DFT results

Crystal; Space group; Case; Functional; Remark; Net p spin on the atom (in its PAW sphere) [electrons]
HfO2; Pca21; C on O's site next to N on O's site, charge 0, spin 1/2, on the O site with 4 Hf at a mean 2.18 Å and the O site with 4 Hf at a mean 2.18 Å, about C1 symmetry, nucleus: O with 3 Hf at 2.01 to 2.26 Å, 2.59 Å from the atom with the most spin; DFT-HSE06; the electron may be partly the host's own; 0.018
monoclinic ZrO2; P21/c; Tc on Zr's site, charge 0, spin 3/2, about C1 symmetry, nucleus: O with 3 Zr at 2.08 to 2.16 Å, 2.77 Å from the atom with the most spin; DFT-HSE06; -; 0.021